Computed values

With BEEF-vdW, we obtain for orthorhombic BiLa₂Te [Cmme] (+1.5% isotropic strain within the (001) plane) a D(E) averaged from about 0.4 eV below to about 0.4 eV above E_F of 0.761 states/eV per atom.
Calculations on orthorhombic VUC₂ [Pnma] (uniaxial strain ε = +1.5% along [001]) with rMS-RPBEl yield a D(E) averaged from about 0.4 eV below to about 0.4 eV above E_F of 0.957 states/eV per atom.
Calculations on tetragonal PtCo₂Fe₉ [P4/mmm] with DFT-LDA yield a D(E) averaged from about 0.4 eV below to about 0.4 eV above E_F of 0.975 states/eV per atom, a spin polarization around the Fermi energy of -15.29 %, a shear modulus (VRH average) of 96.58 GPa, a modulus of elasticity (Hill average) of 254.0 GPa, a c11 of 367.2 GPa and a c12 of 104.2 GPa.
With HSE, we obtain for trigonal ordered Ge₀.₅Si₄.₅C [P3m1] (fixed SnSi₉C₂ cell) a D(E) averaged from about 0.4 eV below to about 0.4 eV above E_F of 0.066 states/eV per atom.